Computed values

Calculations on the aqueous oxidation of the Si-H bond of Si(GeH3)2(SiH3)-H (a cluster model of SiGe) by H2O2 (3 further explicit waters, etchant at 1 mol/L, multistep oxidation) with ωB97M-V/C-PCM//B3LYP-D4 (remark: this method missed its lab check; in ωB97M-V/SMD it lies below a neighboring minimum, so is no barrier from that side) yield a Gibbs energy of the first transition state relative to the separated reactants (Si-O forms and 2 H transfers, 25 °C) of 106.4 kJ/mol. With ωB97M-V/C-PCM//B3LYP-D4, we obtain for wet-chemical oxidation of the Ge–Ge bond in the germanium model GeH(OH)2-GeH3 with aqueous H2O2 as the oxidant (stepwise oxidation mechanism, 3 additional explicit waters, etchant concentration 1 mol/L) (remark: this method missed its lab check; in ωB97M-V/SMD it lies below a neighboring minimum, so is no barrier from that side) a Gibbs energy of the first transition state relative to the separated reactants (Ge-O forms and 2 H transfers, 25 °C) of 82.8 kJ/mol. Calculations on HF-mediated Ge–Si bond scission in the SiGe model cluster GeH(OH)2-SiH3 in water (3 added explicit waters, c(etchant) = 1 mol/L, along the associative path) with PBE0-D3(BJ)/SMD//B3LYP-D4 (remark: this method missed its lab check; in ωB97M-V/SMD it lies below a neighboring minimum, so is no barrier from that side) yield a Gibbs energy of the first transition state relative to the separated reactants (Ge-F forms and 2 H transfers, 25 °C) of 45.3 kJ/mol and a Gibbs energy of the third transition state relative to the separated reactants (2 H transfers, 25 °C) of 138.9 kJ/mol. With PBE0-D3(BJ)/SMD//B3LYP-D4, we obtain for the cleavage of the Hf–O bond by aqueous HF2⁻ in the Hf(OH)3-OHf(OH)3 cluster model of HfO2 (1 further explicit water, etchant at 1 mol/L, a path on which the metal first binds the new group) (remark: this method missed its lab check; in ωB97M-V/SMD it lies below a neighboring minimum, so is no barrier from that side; includes the metal's uptake of water; the metal may hold too few waters; with so few waters the separated reactants lie too high, so the etchant seems too reactive; forms with a further bridge, which can be much lower, were left out) a Gibbs energy of the first transition state relative to the separated reactants (Hf-F forms, 25 °C) of -1.0 kJ/mol. With r2SCAN-D4/SMD//B3LYP-D4, we obtain for the aqueous oxidation of the Si-H bond of Si(SiH3)(CH3)(OH)-H (a cluster model of silicon with carbon) by H2O2 (stepwise oxidation mechanism, 3 additional explicit waters, etchant concentration 1 mol/L) (remark: this method missed its lab check; in ωB97M-V/SMD it lies below a neighboring minimum, so is no barrier from that side) a Gibbs energy of the first transition state relative to the separated reactants (Si-O forms and 2 H transfers, 25 °C) of 72.4 kJ/mol. With ωB97M-V/C-PCM//B3LYP-D4, we obtain for the aqueous cleavage of the Ti-N bond of Ti(OH)3-NHTi(OH)3 (a cluster model of the oxidised surface of a nitride of Ti) by NH2OH (by its O) (extra explicit waters: 3, etchant: 1 M, path: new group binds to the metal first) (remark: this method missed its lab check; in ωB97M-V/SMD it lies below a neighboring minimum, so is no barrier from that side; includes the metal's uptake of water; the metal may hold too few waters; forms with a further bridge, which can be much lower, were left out) a Gibbs energy of the first transition state relative to the separated reactants (Ti-O forms, 25 °C) of -0.7 kJ/mol and a Gibbs energy of the second transition state relative to the separated reactants (H transfer, 25 °C) of -4.5 kJ/mol. Calculations on the aqueous-phase hydrolysis of the Ge-Sn linkage by water in the GeF3-SnH3 cluster representing GeSn (extra explicit H2O: 3, medium: pure water, mechanism: associative) with ωB97M-V/C-PCM//B3LYP-D4 (remark: this method missed its lab check; in ωB97M-V/SMD it lies below a neighboring minimum, so is no barrier from that side) yield a Gibbs energy of the first transition state relative to the separated reactants (2 Ge-O bonds form, 25 °C) of 28.0 kJ/mol. Calculations on H3PO4-mediated Si–N bond hydrolysis in Si(NH2)3–N(CH3)SiH3 (SiCN cluster model) in water (3 added explicit waters, c(etchant) = 1 mol/L, along the associative path) with ωB97M-V/SMD//B3LYP-D4 (remark: this method missed its lab check; no saddle was found, so a constrained structure stands in for it) yield a Gibbs energy of the first transition state relative to the separated reactants (Si-O forms, 25 °C) of 2.0 kJ/mol and a Gibbs energy of the ninth transition state relative to the separated reactants (Si-N breaks, 25 °C) of -20.6 kJ/mol.